## indium monosulfide (InS) [I4/mmm]
rev-vdW-DF2 results
ΔE relative to Pnnm: 18.89 meV per atom